Computed values

LuInGa [P-6m2] by DFT (PBEsol) -> min. optical phonon freq. at Γ (imag. as negative) 10.74 1/cm
Cu2HgSnS2Te2 [Fmm2, orthorhombic] by DFT-LDA -> density of states within about 0.2 eV of the Fermi energy 0.114 states/eV per atom
NbMoVCrC2 [P4mm, tetragonal] by HSE06 hybrid DFT -> second-order elastic constant C33 528.4 GPa, second-order elastic constant C44 155.2 GPa, Poisson's ratio (Voigt–Reuss–Hill average) 0.243, longitudinal wave speed c_L in a polycrystal 8.252 km s⁻¹, aggregate shear-wave velocity V_S 4.809 km s⁻¹, Debye temperature from elastic constants 708.3 K
Ti3Au [P4/mmm, tetragonal], +2% biaxial strain in the (001) plane by LDA+SOC -> theoretical bandgap 0.00 eV [measured: unstrained Ti3Au (A15, Pm-3n): band gap 0 eV (a metal, no gap)]
RbAu3Te2 [P-3m1, trigonal] by DFT-LDA (remark: doubtful: it relaxed to a cell whose proportions differ from the given one's by over 8%) -> Debye temperature from elastic constants 111.3 K
AuCu3 [Pmmm, orthorhombic] by EAM (force field) -> min. optical phonon freq. at Γ (imag. as negative) 89.09 1/cm
NiPtAu8 [P4/m, tetragonal] by rSCAN (remark: doubtful: it includes the strain energy of another functional's geometry) -> excess enthalpy over a mechanical mixture of I4/m PtAu4 and I4/m NiAu4 -1.603 meV/atom
TiCo3B [Pm-3m] by BEEF-vdW -> formation enthalpy -0.28 eV per atom
BeZn2Te3 [P3m1, trigonal], at 1 GPa by GW (G₀W₀@HSE06) -> theoretical minimum direct energy gap 3.307 eV
SnGe7Si4 [P1, triclinic], +0.8% biaxial strain in the (001) plane by r2SCAN meta-GGA -> elastic strain energy 1.657 meV/atom, average in-plane stress (tensile positive) 1.440 GPa
A15 Ta3Sn, -0.5% uniaxial strain along [111] by DFT-LDA -> theoretical bandgap 0.00 eV [measured: unstrained Ta3Sn (A15, Pm-3n): band gap 0 eV (a metal, no gap)]
Ba3OS2 [P-3m1, trigonal] by DFT (PBEsol) -> direction-averaged hole mass m_h (harmonic mean) 0.605 m₀, VRH shear modulus G 24.55 GPa, Young's modulus (Voigt–Reuss–Hill average) 63.69 GPa, second-order elastic constant C11 77.08 GPa, second-order elastic constant C12 41.80 GPa
MnBeZn2O4 [I-42m, tetragonal] by DFT (PBEsol) -> min. optical phonon freq. at Γ (imag. as negative) 133.6 1/cm
Mg2Ti2Au2AgZn [P-4m2, tetragonal] by r2SCAN+SOC -> formation enthalpy -0.35 eV per atom
Ba6S5Te [C2/m] by PET-MAD-S 1.6 (machine-learned potential) -> B_0 42 GPa
HgZnSn2Bi4 [I-4, tetragonal] by DFT (PBEsol) (remark: without LO-TO splitting) -> top zone-centre optical mode 159 1/cm